* zinc-blende AsGa, substitutional Pd impurity at the Ga site, charge -1, spin 1, about C3v symmetry, nucleus: Pd with 4 As at 2.44 to 2.46 Å, part of the defect and with the most spin: PBEsol on HSE06 geometries (remark: transition-metal guests' couplings missed their lab check; the ground state is unsure; sensitive to the k-mesh; the orbital term is left out, and may be large) isotropic hyperfine constant a_iso of palladium-105 11.0 MHz, anisotropic hyperfine parameter b for ¹⁰⁵Pd (A∥ = a + 2b) 8.62 MHz